We ran DFT-r2SCAN on a free-standing 2.32 nm thick (110) film of RuAl in Pm-3m (11 atomic layers) (remark: magnetic here, unlike the bulk, perhaps spuriously) and found that its geometry-optimised interlayer separation (layers 1 and 2 from the top) is 2.093 Å, its geometry-optimised interlayer separation (layers 2 and 3 from the top) is 2.100 Å and its geometry-optimised interlayer separation (layers 3 and 4 from the top) is 2.110 Å.
When a free-standing 4.97 nm thick (0001) film of WC in P-6m2 (35 atomic layers, both faces W-terminated) is calculated with DFT-r2SCAN, the geometry-optimised interlayer separation (layers 1 and 2 from the top) is 1.355 Å, the geometry-optimised interlayer separation (layers 2 and 3 from the top) is 1.446 Å and the geometry-optimised interlayer separation (layers 3 and 4 from the top) is 1.409 Å.
When an isolated 0.84 nm thick (101̄0) slab of MoP (molybdenum phosphide) in P6̄m2, #187 (asymmetric slab of 6 atomic layers, ordered F adlayer (9.7 atoms/nm²) on the P-terminated top surface) is calculated with DFT-r2SCAN, the geometry-optimised interlayer separation (layers 1 and 2 from the top) is 1.028 Å, the geometry-optimised interlayer separation (layers 2 and 3 from the top) is 1.869 Å and the geometry-optimised interlayer separation (layers 3 and 4 from the top) is 0.951 Å.
When a free-standing 1.78 nm thick (10-10) film of TaN in P-6m2 (14 atomic layers, unlike faces with the top one Ta-terminated) is calculated with DFT-r2SCAN, the geometry-optimised interlayer separation (layers 1 and 2 from the top) is 0.869 Å, the geometry-optimised interlayer separation (layers 2 and 3 from the top) is 1.672 Å and the geometry-optimised interlayer separation (layers 3 and 4 from the top) is 0.856 Å.
We ran DFT-r2SCAN on a free-standing 1.91 nm thick (100) film of TiN in Fm-3m (9 atomic layers) and found that its geometry-optimised interlayer separation (layers 1 and 2 from the top) is 2.090 Å, its geometry-optimised interlayer separation (layers 2 and 3 from the top) is 2.112 Å and its geometry-optimised interlayer separation (layers 3 and 4 from the top) is 2.129 Å.
We ran DFT-r2SCAN on an isolated 0.6 nm thick (001) slab of PtSi (platinum silicide) in Pnma, #62 (atomic layers: 8, termination: Si on Pt (both surfaces), as-cut outer layer spacing: 0.66 Å) and found that its geometry-optimised interlayer separation (layers 1 and 2 from the top) is 0.931 Å, its geometry-optimised interlayer separation (layers 2 and 3 from the top) is 0.270 Å and its geometry-optimised interlayer separation (layers 3 and 4 from the top) is 0.598 Å.
We ran DFT-r2SCAN on an isolated 0.41 nm thick (100) slab of Au (gold) in Fm3̄m, #225 (thickness of 2 atomic planes) and found that its geometry-optimised interlayer separation (layers 1 and 2 from the top) is 2.013 Å.
We ran DFT-r2SCAN on an isolated 0.57 nm thick (001) slab of TaP (tantalum phosphide) in I4₁md, #109 (thickness: 4 atomic layers, surfaces: nonequivalent, top termination: Ta) (remark: magnetic here, unlike the bulk, perhaps spuriously) and found that its geometry-optimised interlayer separation (layers 1 and 2 from the top) is 0.788 Å, its geometry-optimised interlayer separation (layers 2 and 3 from the top) is 1.937 Å and its geometry-optimised interlayer separation (layers 3 and 4 from the top) is 0.969 Å.